Calculated properties

formula & symmetry & case & functional & remark & CQ(⁶⁹Ga) [MHz] & Voronoi spin population of the atom [electrons] \\
\hline
β-Ga₂O₃ & C2/m & Ca_Ga-Si_Ga pair, charge +1, spin 1/2, on the Ga site with 4 O at a mean 1.84 Å and the Ga site with 6 O at a mean 2.00 Å, about C1 symmetry, nucleus: Ga with 6 O at 1.93 to 2.06 Å, 2.06 Å from the atom with the most spin & DD-PBE0 on HSE06 geometries & - & 15.4 & -0.005 \\
α-GaN & - & B_Ga-Zn_Ga pair, charge 0, spin 1/2, about C1 symmetry, nucleus: Ga with 4 N at 1.92 to 1.94 Å, 1.93 Å from the atom with the most spin & r²SCAN on HSE06 geometries & - & 10.2 & -0.006 \\
monoclinic InGaZnO₄ (indium gallium zinc oxide) & P2/m & W_Ga center, Ga and Zn ordered in rows, charge +2, spin 1/2, about Cs symmetry, nucleus: Ga with 4 O at 1.87 to 1.92 Å, 3.26 Å from the atom with the most spin & r²SCAN on HSE06 geometries & sensitive to the k-mesh & -10.9 & 0.019 \\